Crystal; Symmetry; Theory; Volume [Å³/atom]
La2Lu2SiGeO; I4mm; PBEsol; 22.4
MnFe3N4; Pmm2; PBEsol; 9.1